{"compound": "tetragonal rutile SnO2", "system": "Ga_Sn–V_O complex, energetically preferred configuration in each charge state", "method": "HSEsol", "remark": "not checked against measurements", "relaxation volume (charge +1, Fermi level at the valence band top) [Å³]": -3.7, "relaxation volume (charge +1, Fermi level at the conduction band bottom) [Å³]": 4.9, "slope of the formation energy with tensile biaxial strain in the (001) plane (charge +1, Fermi level at the valence band top) [meV/%]": 83, "slope of the formation energy with tensile strain under uniaxial stress along [100] (charge +1, Fermi level at the valence band top) [meV/%]": 17}
{"compound": "[Co(CH4N2O)(H2O)5]2+ in water", "system": "octahedral, quartet, ligand bound by 1 carbonyl O; ligand, in any protonation state: urea", "method": "ωB97M-V/SMD//B3LYP-D4 with no outer waters", "intrinsic atomic orbital charge on Co [e]": 1.43, "intrinsic atomic orbital charge on the urea ligand [e]": 0.10, "mean intrinsic atomic orbital charge per water ligand [e]": 0.09, "intrinsic atomic orbital charge on the most positive H [e]": 0.437, "spin population on Co": 2.80}
{"compound": "amorphous SiO2 with 4.1 OH per nm²", "system": "F atom (in F5W; bonded to W; one of 5 alike) of reacted WF6 (split into F5W (on O) and F (on Si)), coverage 0.69 per nm²", "method": "HSE06 ΔSCF on r2SCAN+rVV10 geometries", "remark": "not checked against measurements; one small patch, and a learned potential made the glass; the surface is metastable, as it has a lower form; other products may be lower; less sure, as electrons probably drifted into a level that the hole pulls down", "core-level F 1s binding-energy shift (relative to F bonded to W in gaseous WF6) [eV]": -1.24}
{"compound": "glassy MgSiO3", "system": "reaction Mg-O + HF → Mg-F + H-O of one molecule with one Mg-O bond, at one 2.02 Å bond picked for a low product, with the attacked Mg bonded to 5 O, and the leaving O to 1 Si and 2 Mg at angles of 91° and 137° to the bond", "method": "PBE0-D3(BJ) on r2SCAN+rVV10 geometries", "remark": "barely checked against measurements; a learned potential made the glass; other bonds change too; probably about 0.2 eV too low, to judge by coupled cluster on molecules; the search is unsure in glasses with a metal; a higher saddle may lie on the way; counted from a lower form of the glass", "transition-state energy (relative to the free gas and the empty glass) [eV]": 0.05}
{"compound": "hydroxylated monoclinic ZrO2(-111), with 4.5 bridging OH per nm²", "system": "reaction [C4H8O]H* + HfCl4 → [C4H8O]HfCl3* + HCl at a full inhibitor layer of butanal (bound by butanal + H* → C4H9O*; 3.0 per nm²), 1.33 nm² cell", "method": "ωB97M-V//r2SCAN+rVV10", "remark": "not checked against measurements; an unconfirmed saddle", "transition-state energy (relative to the separated reactants) [eV]": -1.40, "activation barrier (from the adsorbed state) [eV]": 0.38}
{"compound": "the reaction IrF* → Ir* + F* on Ir(111) precovered with 3.9 CO per nm²", "system": "1.03 nm² cell", "method": "r2SCAN+rVV10//rev-vdW-DF2", "remark": "the same calculation in rev-vdW-DF2 missed its lab check on clean surfaces' barriers; the top lies below the separated reactants or products", "activation barrier from the adsorbed reactant [eV]": 1.27, "reverse activation barrier from the separately adsorbed products [eV]": -0.15, "energy of the transition state less that on the clean surface, both relative to the gas [eV]": 0.24}
{"compound": "aqueous reaction HF + H16Si10 (SMILES [SiH2]1[SiH]2[SiH2][SiH]3[SiH2][SiH]1[SiH2][SiH]([SiH2]2)[SiH2]3) → H17FSi10 (SMILES F[SiH]1[SiH2][SiH]2[SiH2][SiH]([SiH3])[SiH2][SiH]([SiH2]1)[SiH2]2)", "system": "1 M in pure H2O, no dissociation, no explicit solvent waters", "method": "r2SCAN-D4/SMD//B3LYP-D4", "remark": "checked against only a few measurements; the continuum hydrates HF too weakly", "Gibbs energy of reaction at 25 °C [kJ/mol]": -51.8}
{"compound": "the gas-phase dissociative electron attachment e⁻ + Ru(CO)(NH3) → Ru(CO)⁻ + NH3", "method": "B2GP-PLYP-D3(BJ)//ωB97X-D3(BJ)", "remark": "not checked against measurements; spin-contaminated", "thermochemical threshold energy at 0 K [eV]": 0.21}
{"compound": "Σ51 (117)[1-10] symmetric tilt grain boundary in CsCl-type RuAl", "method": "GGA-PBEsol", "remark": "not checked against measurements", "work of separation [J/m²]": 4.13}
{"compound": "overall reaction MoCl4 (g) → Mo (s) + 2 Cl2 (g)", "method": "ωB97M-V with measured sublimation enthalpies", "remark": "this method missed its lab check", "reaction enthalpy at 298 K [eV]": 3.29}
{"compound": "(10-11)[1-210] symmetric tilt grain boundary in AlB2-type TiB2", "method": "GGA-PBEsol", "remark": "not checked against measurements", "grain boundary energy [J/m²]": 3.023}
{"compound": "clean platinum (111) surface", "system": "HfCl4 adsorbed on a full inhibitor layer of (dimethylamino)trimethylsilane (bound by SiMe3(NMe2) → SiC5H14N* + ½ H2; 1.8 per nm²), less one molecule per cell,, supercell area of 1.67 nm²", "method": "r2SCAN+rVV10", "remark": "not checked against measurements", "molecular adsorption energy (negative if bound) [eV]": -2.58}
{"compound": "gas-phase reaction CoCp(CO) + Si(NH2)(OSiH3)3 → CoH(NHSi(OSiH3)3)Cp(CO)", "system": "second reactant: a molecular model of an amino group on oxide; surface modeled: silicon oxynitride", "method": "ωB97X-D3(BJ)", "Hirshfeld charge on the Co in the first reactant [e]": 0.15, "H-N distance (reacting bond in the second reactant) [Å]": 1.01, "H-N Mayer bond order (reacting bond in the second reactant)": 0.93}
{"compound": "reaction As(O)H2(g) + e⁻ → As(O)H⁺(g, rearranged) + H⁻(g) + e⁻", "method": "ωB97M-V//ωB97X-D3(BJ)", "remark": "not checked against measurements", "thermochemical threshold energy at 0 K [eV]": 8.92}
{"compound": "BiPh3 adsorbed on bare Cu(111)", "system": "coverage 0.67 per nm², reacted: split into BiC12H10 (on Cu) and C6H5 (on Cu), 1 Bi-C bond opened", "method": "vdW-DF2", "remark": "the same calculation in r2SCAN+rVV10 missed its lab check; other products may be lower", "reactive adsorption energy from the gas (negative if exothermic) [eV]": -1.05}
{"compound": "the gas-phase reaction Al(CH2CHCH2)(C2H5)2 → Al(CH2CHCH2) + CH3CH2CH2CH3", "method": "rev-vdW-DF2//PBE0-D3(BJ)", "remark": "not checked against measurements", "reaction enthalpy at 298 K [kJ/mol]": 83.9}
{"compound": "amorphous In-Ga mixed oxide with a molar In-to-Ga ratio of 1:1", "system": "In atom (bonded to 6 O; 3.77 Å from the defect) at interstitial H (charge +1; as a hydroxyl; nearest metals Ga at 2.5 Å, Ga at 2.6 Å, In at 2.7 Å, In at 3.0 Å and In at 3.0 Å)", "method": "HSE06 on r2SCAN geometries", "remark": "such values missed their lab check, which had only other elements; a learned potential made the glass", "quadrupole coupling C_Q of ¹¹⁵In [MHz]": 322}
{"compound": "a-In–Ga–Zn–O with cation ratio In:Ga:Zn = 2:2:1", "system": "In atom (bonded to 7 O at 2.11 to 2.47 Å), quenched structure 2, no defects", "method": "LAK on r2SCAN geometries", "remark": "such values missed their lab check, which had only other elements; a learned potential made the glass", "quadrupole coupling C_Q of ¹¹⁵In [MHz]": 209}
{"compound": "GaOF → GaF + O (gas phase)", "method": "CCSD(T)//ωB97X-D3(BJ)", "remark": "not checked against measurements", "bond dissociation energy at 0 K [eV]": 2.90}
{"compound": "amorphous Al2O3 on ZnO(11-20)", "system": "mean line of the regular Zn atoms inside the ZnO in a stack", "method": "PBEsol ΔSCF on HSE06 geometries", "remark": "one small model of the interface", "core-level Zn 2p3/2 binding energy (from the valence band maximum of ZnO, calibrated to one measured line) [eV]": 1019.96}
{"compound": "gaseous Lu(OH)3", "system": "name: trihydroxolutetium", "method": "ωB97M-V//ωB97X-D3(BJ)", "O 2p share of the orbital emptied by vertical ionization [%]": 96, "root-mean-square radius of the orbital emptied by vertical ionization [Å]": 2.1}
{"compound": "the gas-phase dissociative electron attachment e⁻ + SbO2(OH) → SbO2 + OH⁻", "method": "CCSD(T)//ωB97X-D3(BJ)", "remark": "not checked against measurements", "thermochemical threshold energy at 0 K [eV]": 1.25}
{"compound": "4H-SiC", "system": "Mg_C defect, site 2a, first coordination shell 4 × Si, average site–Si distance 1.89 Å", "method": "DD-RSH-CAM", "distance from the Mg atom to its nearest neighbour, C (charge 0) [Å]": 2.09, "displacement of the Mg atom from the lattice site (charge 0) [Å]": 1.36}
{"compound": "clean Ru(0001) compared with amorphous SiO2 with an OH density of 4.1 nm⁻²", "system": "initial uptake of tricarbonyl(trimethylenemethane)ruthenium after the inhibitor aniline (100 Pa; a layer with a one-molecule gap in each cell wherever it stays), under 10 Pa of precursor", "method": "transition-state theory on r2SCAN+rVV10 (no better than guessing on published processes)", "remark": "this method missed its lab check on sticking probabilities; first steps on ideal surfaces, not a film's selectivity; one patch of a glass that a learned potential made; the reference surface relaxed to a lower form; the slab has a lower form; this approach missed its lab check on selectivity; uptake on Ru(0001) may be too high", "log10 of the uptake rate on Ru(0001) over that on SiO2 (150 °C)": 7.6}
{"compound": "surface reaction CH3C(CH)O_ads → CH3CO_ads + CH_ads over Ru(0001)", "method": "r2SCAN+rVV10//rev-vdW-DF2", "remark": "the same calculation in rev-vdW-DF2 missed its lab check", "activation barrier from the adsorbed reactant [eV]": 0.45}
{"compound": "elementary step CH2C* → CH2* + C* on Mo3Si(110) with Si termination", "method": "rev-vdW-DF2", "remark": "not checked against measurements", "reaction energy (each species adsorbed separately) [eV]": 1.14}
{"compound": "glassy Al2SiO5", "system": "reaction Si-O + H2O → Si-OH + H-O of one molecule with one Si-O bond, at one 1.61 Å bond picked for a low transition state, with the attacked Si bonded to 4 O, and the leaving O to 1 Si and 1 Al at an angle of 122° to the bond, in the product", "method": "r2SCAN+rVV10", "remark": "a learned potential made the glass; other bonds change too; the attacked bond doesn't fully break", "Bader charge of the attacked Si [e]": 3.25, "Bader charge of the leaving O [e]": -1.49, "Bader charge of the molecule's O [e]": -1.49, "Bader charge of the transferred H [e]": 0.66}
{"compound": "bare monoclinic HfO2(001)", "system": "ordered monolayer of the phosphonic acid C11H25O3P (R-PO(OH)2 → RPO3H* + H*, R = undecyl, H* on a surface anion)", "method": "optB88-vdW on rev-vdW-DF2 geometries", "remark": "this kind of calculation missed its lab check; at one density or more, includes a rearrangement of the surface; at one density or more, protons moved, so the layer isn't quite the equation's product", "packing density with the lowest energy per molecule (out of 2.53 and 3.79) [molecules/nm²]": 2.53}
{"compound": "amorphous InGaZnO4 of low density (5.24 g/cm³)", "system": "Ga atom (bonded to 4 O at 1.80 to 1.89 Å), defect-free, quenched sample 7", "method": "HSE06 on r2SCAN geometries", "remark": "such values missed their lab check; a learned potential made the glass", "quadrupole coupling C_Q of ⁷¹Ga [MHz]": 24.5}
{"compound": "gas-phase dissociative electron attachment e⁻ + MgCl(NMe2) → MgCl⁻ + NMe2", "method": "CCSD(T)//ωB97X-D3(BJ)", "remark": "not checked against measurements", "thermochemical threshold energy at 0 K [eV]": 1.35}
{"compound": "decomposition of adsorbed Sc(cyclo[C(CH2)CHCHCHCH]) to an adsorbed scandium atom and adsorbed cyclo[C(CH2)CHCHCHCH] on the Al3Sc(111) surface terminated by both aluminum and scandium", "method": "harmonic transition-state theory on RPBE//rev-vdW-DF2", "remark": "a much lower path may exist; DFT didn't follow the whole path", "log10 of the forward rate constant in s⁻¹ (200 °C)": -10.5, "log10 of the forward rate constant in s⁻¹ (300 °C)": -6.3, "log10 of the forward rate constant in s⁻¹ (400 °C)": -3.4, "log10 of the backward rate constant in s⁻¹ (300 °C, per site at unit coverages)": 6.2}
{"compound": "Pca2₁ Hf0.5Zr0.5O2", "system": "film orientation (111), biaxial strain -3%, one Hf16Zr16O64 SQS, switching path: uniform, polar ↔ spacer layer swap", "method": "r2SCAN+rVV10", "remark": "this method missed its lab check; real films switch at far lower fields", "intrinsic coercive field from the path's steepest slope (forward) [MV/cm]": 10.4, "intrinsic coercive field from the path's steepest slope (backward) [MV/cm]": 10.9}